Simulation summary

Calculations on Tm-doped polar orthorhombic Hf0.5Zr0.5O2 (Pca2₁) with Tm on 6.25% of cation sites and charge-compensating vacancies on 1.56% of O sites (stress-free, one quasi-random Hf15Zr15Tm2O63 cell, uniform polarization reversal with oxygen crossing the cation planes, through Pbcm) with HSE06 on r2SCAN+rVV10 geometries (remark: 4f levels left out) yield a calculated E_gap (at the transition state) of 4.80 eV.
With HSE06 on r2SCAN+rVV10 geometries, we obtain for a bilayer of ZrSSe (Se-Zr-S from the bottom) on ZrSe2 in AbC AcB stacking (sites lettered from the bottom, anions in capitals, strained to a common lattice) (remark: not checked against measurements) a calculated E_gap of 1.07 eV.
Calculations on B1-phase Al0.75Sc0.25N with Zn occupying 8.33% and Hf occupying 8.33% of cation sites (stress-free, one quasi-random Al28Sc12Hf4Zn4N48 cell) with DFT-PBEsol (remark: the same calculation in HSE06 missed its lab check) yield a calculated E_gap (counting any defect levels) of 0.56 eV.
With HSE06 on r2SCAN+rVV10 geometries, we obtain for a bilayer of GaSe-type Ga2SeTe (Se-Ga-Ga-Te from the bottom) on GaSe-type Ga2SeTe (Te-Ga-Ga-Se from the bottom) in AbbA BaaB stacking (sites lettered from the bottom, anions in capitals) (remark: not checked against measurements) a calculated E_gap of 1.87 eV.
With HSE06 on r2SCAN+rVV10 geometries, we obtain for an AbA–CaC–BcB–CaC–AbA-stacked 5-layer MoSe2 (sites lettered from the bottom, anions in capitals) (remark: not checked against measurements) a calculated E_gap of 1.51 eV.
With HSE06 on r2SCAN+rVV10 geometries, we obtain for Sc-doped polar orthorhombic HfO2 (Pca2₁) with Sc on 6.25% of cation sites and charge-compensating vacancies on 1.56% of O sites ((001) film at +1% biaxial strain, one quasi-random Hf30Sc2O63 cell, uniform polarization reversal with oxygen crossing the cation planes, through Pbcm) a calculated E_gap (at the transition state) of 4.88 eV.
With HSE06 on r2SCAN+rVV10 geometries, we obtain for P42/nmc tetragonal Hf0.5Zr0.5O2 containing 3.12% germanium and 3.12% titanium on the metal sites (stress-free, one quasi-random Hf15Zr15GeTiO64 cell) (remark: not checked against measurements) a calculated E_gap (counting any defect levels) of 5.10 eV.
Calculations on Be/Si co-substituted GaN in the layered hexagonal phase, kept flat, with cation-site fractions of 12.5% and 12.5%, respectively (stress-free, one quasi-random Ga36Be6Si6N48 cell) with DFT-r2SCAN (remark: the same calculation in HSE06 missed its lab check) yield a calculated E_gap (counting any defect levels) of 1.90 eV.
Calculations on m-phase HfO2 (P21/c) containing barium at 3.12% and tungsten at 3.12% of all cations (stress-free, one quasi-random Hf30BaWO64 cell) with DFT (LDA) (remark: not checked against measurements) yield a calculated E_gap (counting any defect levels) of 1.97 eV.
With HSE06 on r2SCAN+rVV10 geometries, we obtain for zinc blende ZnO with Zr on 4.17% of the cation sites and compensating vacancies on 4.17% of the cation sites (stress-free, one quasi-random Zn44Zr2O48 cell) (remark: this method missed its lab check) a calculated E_gap (counting any defect levels) of 2.20 eV.
Calculations on monoclinic P21/c ZrO2 with 12.5% cation-site Tb doping and 3.12% of O sites vacant for charge compensation (stress-free, one quasi-random Zr28Tb4O62 cell) with HSE06 on r2SCAN+rVV10 geometries (remark: not checked against measurements; 4f levels left out) yield a calculated E_gap (counting any defect levels) of 5.09 eV.
With r2SCAN+rVV10, we obtain for Li/P co-substituted AlN in the layered hexagonal phase, kept flat, with cation-site fractions of 4.17% and 4.17%, respectively (stress-free, one quasi-random Al44Li2P2N48 cell) (remark: the same calculation in HSE06 missed its lab check) a calculated E_gap (counting any defect levels) of 2.99 eV.
Calculations on P42/nmc tetragonal ZrO2 containing 6.25% zinc and 6.25% tungsten on the metal sites (stress-free, one quasi-random Zr28Zn2W2O64 cell) with DFT-HSE06 (remark: not checked against measurements; the tetragonal cell is distorted, and is tetragonal only on average) yield a calculated E_gap (counting any defect levels) of 4.48 eV.
Calculations on the polar Pca2₁ phase of HfO2 with 6.25 cat.% Al and 6.25 cat.% V (stress-free, one quasi-random Hf28Al2V2O64 cell, uniform polarization reversal with oxygen crossing the cation planes, through Pbcm) with HSE06 on r2SCAN+rVV10 geometries yield a calculated E_gap (at the transition state) of 3.17 eV.
Calculations on rutile-type TiO2 with 1 Sc and 1 Sb substituted on the Ti sublattice per 16-formula-unit cell (lowest arrangement found, stress-free, space group Fmm2) with r2SCAN+rVV10 (remark: not checked against measurements; its symmetry isn't settled) yield a calculated E_gap of 2.26 eV.
Calculations on the AbC BcA-stacked HfSSe/SnS2 heterobilayer with HfSSe on top, ordered S-Hf-Se from the bottom (sites lettered from the bottom, anions in capitals, strained to a common lattice) with rev-vdW-DF2 (remark: not checked against measurements) yield a calculated E_gap of 0.45 eV.
With HSE06 on r2SCAN+rVV10 geometries, we obtain for a bilayer of α-In2Se3-type Al2Te3 (fourfold side down) in AbBcA CbBaC stacking (sites lettered from the bottom, anions in capitals) (remark: not checked against measurements; rough, as the gap is nearly or fully closed) a calculated E_gap of 0.06 eV.
Calculations on the perovskite modification of PbTiO3 ((110) film at +2% biaxial strain, space group P1) with HSE06 on r2SCAN+rVV10 geometries (remark: not checked against measurements) yield a calculated E_gap of 3.24 eV.
Calculations on antipolar orthorhombic (Pbca) ZrO2 with Al on 12.5% of the cation sites and compensating vacancies on 3.12% of the O sites, with the dopants clustered on neighbouring sites (stress-free, Zr28Al4O62 cell) with HSE06 on r2SCAN+rVV10 geometries (remark: not checked against measurements) yield a calculated E_gap (counting any defect levels) of 5.18 eV.
Calculations on rocksalt-structured ZnO with substitutional Sc (8.33% of cation sites) and charge-compensating cation vacancies (4.17% of cation sites) (stress-free, one quasi-random Zn42Sc4O48 cell) with HSE06 on r2SCAN+rVV10 geometries (remark: this method missed its lab check) yield a calculated E_gap (counting any defect levels) of 3.12 eV.
Calculations on polar orthorhombic ZrO2 with Ce substituting for 12.5% of the cations (clamped to the polar phase's (111) plane at +2% biaxial strain, in its own lowest orientation, one quasi-random Zr28Ce4O64 cell) with DFT-PBEsol (remark: not checked against measurements) yield a calculated E_gap (counting any defect levels) of 1.96 eV.
With HSE06 on r2SCAN+rVV10 geometries, we obtain for antipolar orthorhombic ZrO2 (Pbca) with 3.12% C substitution on the anion sublattice and 3.12% compensating vacancies on the O sublattice (stress-free, Zr32C2O60 cell) (remark: not checked against measurements) a calculated E_gap (counting any defect levels) of 3.23 eV.
With HSE06 on r2SCAN+rVV10 geometries, we obtain for layered hexagonal ZnS with buckling suppressed by constraint (stress-free) (remark: this method missed its lab check) a calculated E_gap of 2.54 eV.
Calculations on zincblende Al0.75Sc0.25N containing substitutional Be (2.08 at.%, cation basis) and O (2.08 at.%, anion basis) (stress-free, one quasi-random Al35Sc12BeN47O cell) with HSE06 on r2SCAN+rVV10 geometries (remark: this method missed its lab check) yield a calculated E_gap (counting any defect levels) of 4.08 eV.
With HSE06 on r2SCAN+rVV10 geometries, we obtain for a bilayer of WSiGeN4 (N-Ge-N-W-N-Si-N from the bottom) on WSi2N4 in AbBcBbA BaAcAaB stacking (sites lettered from the bottom, anions in capitals, strained to a common lattice) (remark: not checked against measurements) a calculated E_gap of 1.85 eV.
Calculations on antipolar orthorhombic (Pbca) Hf0.5Zr0.5O2 with La on 12.5% of the cation sites and compensating vacancies on 3.12% of the O sites (clamped to the polar phase's (001) plane at +2% biaxial strain, in its own lowest orientation, one quasi-random Hf14Zr14La4O62 cell) with HSE06 on r2SCAN+rVV10 geometries (remark: not checked against measurements) yield a calculated E_gap (counting any defect levels) of 5.29 eV.
With HSE06 on r2SCAN+rVV10 geometries, we obtain for zincblende Al0.75Sc0.25N containing substitutional Si (2.08 at.%, cation basis) and C (2.08 at.%, anion basis) (stress-free, one quasi-random Al35Sc12SiCN47 cell) (remark: this method missed its lab check) a calculated E_gap (counting any defect levels) of 3.41 eV.
With r2SCAN+rVV10, we obtain for Sc-doped polar orthorhombic HfO2 (Pca2₁) with Sc on 12.5% of cation sites and charge-compensating vacancies on 3.12% of O sites (clamped to the polar phase's (111) plane at -2% biaxial strain, in its own lowest orientation, one quasi-random Hf28Sc4O62 cell) (remark: not checked against measurements) a calculated E_gap (counting any defect levels) of 4.42 eV.
Calculations on NaCl-type Al0.67Sc0.33N with titanium substituting for 8.33% of the cations and carbon for 8.33% of the anions (stress-free, one quasi-random Al28Sc16Ti4C4N44 cell) with r2SCAN+rVV10 (remark: the same calculation in HSE06 missed its lab check) yield a calculated E_gap (counting any defect levels) of 0.72 eV.
Calculations on hexagonal wurtzite Zn0.67Mg0.33O having Na on 8.33% of its cation sites and compensating vacancies on 4.17% of its O sites (stress-free, one quasi-random Zn28Mg16Na4O46 cell, uniform polarization reversal through the layered hexagonal structure) with HSE06 on r2SCAN+rVV10 geometries yield a calculated E_gap (at the transition state) of 2.68 eV.
With DFT-r2SCAN, we obtain for wurtzite AlN with Mg on 25% of the cation sites and Hf on 25% of the cation sites, with the dopants filling whole columns along c (stress-free, Al24Mg12Hf12N48 cell) (remark: the same calculation in HSE06 missed its lab check) a calculated E_gap (counting any defect levels) of 3.19 eV.
With DFT-r2SCAN, we obtain for Zn0.67Mg0.33O, layered hexagonal, buckling suppressed by constraint, Ca dopant on 4.17% of cation sites (stress-free, one quasi-random Zn30Mg16Ca2O48 cell) (remark: the same calculation in HSE06 missed its lab check) a calculated E_gap (counting any defect levels) of 2.00 eV.